Crystal  Case  Theory  Remark  Argon Bader net charge at a total defect charge of +2 [e]
rhombohedral aluminum trifluoride  Ar interstitial (Arᵢ)  r²SCAN  this charge state isn't settled  0.47